- magnesium-doped ZnS, hexagonal BN-like polymorph with planarity enforced, 25% cation-site doping, zero external stress, random alloy modelled by one Zn36Mg12S48 SQS: r²SCAN (remark: not checked against measurements) energy relative to the wurtzite phase 281.7 meV per formula unit